Computed values

Ba3Sc2ZrO9 (P-3m1), neutral O vacancy (next to 2 Sc), 30-atom cell / r²SCAN / DOS within ~0.4 eV of E_F 0.586 states/eV per atom
cubic ZrAl3 (111) surface, 7.1 Å thick layer / GGA-PBEsol / computed band gap 0.00 eV; vs experiment: bulk ZrAl3 (tetragonal, I4/mmm): band gap 0 eV (a metal, no gap)
SrZn2InGa (I4mm), neutral Zn-on-Sr antisite defect, 25-atom cell, μ_i = μ_i(pure element) / SOGGA (remark: doubtful: it includes the strain energy of another functional's geometry) / formation energy E_f 3.04 eV
Au7Ag6 (10-11) surface (R-3m), 13.9 Å thick layer / MVS / work function φ 4.34 eV